Calculations on BaPbLaPO6 in F-43m with revPBE (remark: doubtful: the cell and its end members may not have kept one structure) yield an energy of mixing from Ba2LaPO6 and Pb2LaPO6 in the Fm-3m structure of -2.232 meV/atom.